We ran r2SCAN meta-GGA on AgIrEuH6 (F-43m) and found that its net magnetic moment is 0.78 μB per atom.

When Nb2FeSi3 (P63/mmc) is calculated with r2SCAN meta-GGA, the unscreened plasma energy of free electrons is 2.72 eV, the least unscreened plasma energy over polarisations is 2.52 eV, the lowest plasmon is 21.67 eV, the sunlight absorbed by an opaque piece is 45 %, the daylight through a 10 nm film is 16 % and the width of hyperbolic range is 0.00 eV.

When Ba2RhPd (P21/m) is calculated with r2SCAN meta-GGA, the unscreened plasma energy of free electrons is 2.95 eV, the least unscreened plasma energy over polarisations is 1.90 eV, the lowest plasmon is 7.13 eV, the sunlight absorbed by an opaque piece is 55 %, the daylight through a 10 nm film is 32 % and the width of hyperbolic range is 0.09 eV.

When Zn7Ni5Y (Imm2) is calculated with r2SCAN meta-GGA, the interband ε2 (3 eV) is 12 and the interband ε2 (5 eV) is 5.7.

When NiPbF6 (R-3) is calculated with r2SCAN+U, the bulk over shear modulus is 1.19, the longitudinal sound speed is 3.37 km/s, the transverse sound speed is 2.12 km/s, the mean sound speed is 2.34 km/s, the Debye temperature is 293 K and the minimum lattice thermal conductivity is 0.75 W/(m K).

We ran r2SCAN meta-GGA on RhNbSi (Pnma) and found that its mean Bader basin volume (Nb) is 13.8 Å³, its mean Bader basin volume (Rh) is 17.2 Å³ and its mean Bader basin volume (Si) is 12.9 Å³.

We ran r2SCAN+rVV10 on SnScBa2Te5 (Cmc2_1) and found that its states at the Fermi level is 0.29 per eV per atom.

We ran r2SCAN meta-GGA on ReBaO4 (I4_1/a) and found that its quadrupole coupling size (Re) is 294 MHz, its highest NQR line (Re) is 88.1 MHz, its field gradient Vzz (O) is 4.76 ×10²¹ V/m², its field gradient's asymmetry (O) is 0.86, its quadrupole coupling size (O) is 2.95 MHz and its highest NQR line (O) is 0.798 MHz.

We ran r2SCAN+rVV10 on C10H16Cl4Se (C2/c) and found that its energy above hull is 85 meV/atom, its cohesive energy is 4.15 eV/atom and its density is 1.85 g/cm³.

When InGeMoO6 (P42nm) is calculated with r2SCAN+U, the elastic constant (C11) is 306 GPa, the elastic constant (C12) is 194 GPa, the elastic constant (C13) is 166 GPa, the elastic constant (C33) is 428 GPa, the elastic constant (C44) is 102 GPa and the elastic constant (C66) is 206 GPa.

When HfRh5Ga4 (P4/mmm) is calculated with r2SCAN meta-GGA, the resistivity times mean free path along worst axis is 25.5 ×10⁻¹⁶ Ω m².

When BaGa2TeO6 (C2/c) is calculated with r2SCAN meta-GGA, the field gradient Vzz (Ba) is -7.51 ×10²¹ V/m², the field gradient's asymmetry (Ba) is 0.84, the quadrupole coupling size (Ba) is 42.9 MHz, the highest NQR line (Ba) is 23.8 MHz, the field gradient Vzz (Ga) is 6.11 ×10²¹ V/m² and the field gradient's asymmetry (Ga) is 0.61.

When UTl2NaCl6 (C2/m) is calculated with r2SCAN+U, the net magnetic moment is 0.30 μB per atom.

When IrPb2TlO8 (Cmmm) is calculated with HSE06 hybrid DFT, the sizes of the largest moments within atomic spheres (Ir) is 0.89 μB and the sizes of the largest moments within atomic spheres (O) is 0.11 μB.

We ran r2SCAN+rVV10 on V2CSe2 (R-3m) and found that its states at the Fermi level per eV per atom of its element (V 3d) is 0.39, its states at the Fermi level per eV per atom of its element (C 2p) is 0.043 and its states at the Fermi level per eV per atom of its element (Se 4p) is 0.11.

When Sc4Co3Zn (P4/mmm) is calculated with r2SCAN meta-GGA, the states at the Fermi level per eV per atom of its element (Sc 3d) is 0.54, the states at the Fermi level per eV per atom of its element (Co 3d) is 0.31 and the states at the Fermi level per eV per atom of its element (Zn 3d) is 0.020.

We ran r2SCAN meta-GGA on MnYSi2 (Pnma) and found that its states at the Fermi level is 0.55 per eV per atom.

When Sc4Ru2GaSn (R-3m) is calculated with r2SCAN meta-GGA, the states at the Fermi level per eV per atom of its element (Sc 3d) is 0.42, the states at the Fermi level per eV per atom of its element (Ru 4d) is 0.56, the states at the Fermi level per eV per atom of its element (Ga 4s) is 0.074, the states at the Fermi level per eV per atom of its element (Ga 4p) is 0.25, the states at the Fermi level per eV per atom of its element (Sn 5s) is 0.043 and the states at the Fermi level per eV per atom of its element (Sn 5p) is 0.16.

We ran r2SCAN meta-GGA on Ti8CO3 (C2/m) and found that its volume is 12.3 Å³ per atom.

When CoLaCsCl6 (C2) is calculated with r2SCAN+U+rVV10, the magnetisation is 0.11 T.

When Sr2Np2O7 (P21/m) is calculated with r2SCAN meta-GGA, the energy above hull is 0.0 meV/atom, the cohesive energy is 6.34 eV/atom, the density is 7.42 g/cm³ and the formation energy with spin-orbit coupling is -3.441 eV/atom.

When AuPtLa4 (P2_1/m) is calculated with r2SCAN meta-GGA, the log moment slope with log volume is 5.23 and the hydrostatic bulk modulus is 36.7 GPa.

We ran r2SCAN+U on Ga2Eu (P6/mmm) and found that its Curie Weiss temperature is 3.5 K.

We ran r2SCAN meta-GGA on InAg2Sm (Fm-3m) (remark: metallic, and in good metals electrons carry most of the heat) and found that its bulk over shear modulus is 3.11, its longitudinal sound speed is 3.58 km/s, its transverse sound speed is 1.70 km/s, its mean sound speed is 1.91 km/s, its Debye temperature is 204 K and its minimum lattice thermal conductivity is 0.50 W/(m K).